Calculated properties

Compound & Space group & Theory & ρ [g/cm³] & ΔE vs. competing phases [meV per atom] & Energy of cohesion [eV atom⁻¹] & Total density of states (TDOS) at E$_{F}$ [per eV per atom] \\
\hline
Y2ThN & Immm & r²SCAN+rVV10 & 7.23 & 179 & 5.80 & 0.97 \\